crystal; symmetry; functional; result
K2AgCoF6 (potassium silver cobalt fluoride); P-1; r2SCAN+U; "density ρ 3.95 g cm⁻³; energy relative to competing phases 0 meV atom⁻¹"
Eu2H3Cl; P-3m1; r²SCAN; "density ρ 6.02 g cm⁻³; energy relative to competing phases 10 meV atom⁻¹; cohesive energy 3.33 eV per atom"
Sr2PCl; I41/amd; r²SCAN; "density ρ 3.37 g cm⁻³; energy relative to competing phases -44 meV atom⁻¹; cohesive energy 4.03 eV per atom"
Sc4TaN5 (scandium tantalum nitride); R-3m; r²SCAN; "density ρ 6.43 g cm⁻³; energy relative to competing phases 50 meV atom⁻¹; density of states at the Fermi level 0.17 per eV per atom"